Simulation summary

formula, space group, method, result
K2CaCeF8, I-4m2, r²SCAN, EFG tensor eigenvalue Vzz for Ca -0.161 ×10²¹ V/m²; Ca quadrupolar asymmetry parameter ηQ 0.00; absolute value of eQV_zz/h at the calcium nucleus 0.158 MHz; Ca NQR frequency ν_NQR (highest line) 0.034 MHz; EFG tensor eigenvalue Vzz for Ce -1.00 ×10²¹ V/m²; Ce quadrupolar asymmetry parameter ηQ 0.00
BaMg2In2, P4/mmm, r²SCAN, electronic density of states at the Fermi level N(EF) 0.46 per eV per atom
NiRhCuGe, F-43m, r²SCAN, average Bader volume of Ni 11.1 Å^3; average Bader volume of Rh 15.3 Å^3; average Bader volume of Cu 10.3 Å^3; average Bader volume of Ge 12.6 Å^3
Rh2(SO4)3, R-3, r²SCAN, Rh 4d electron count per atom (filled states) 7.3; VBM-referenced center of mass of the occupied Rh 4d partial DOS -2.03 eV; S 3p electron count per atom (filled states) 1.2; VBM-referenced center of mass of the occupied S 3p partial DOS -7.53 eV; O 2p electron count per atom (filled states) 4.8; VBM-referenced center of mass of the occupied O 2p partial DOS -4.37 eV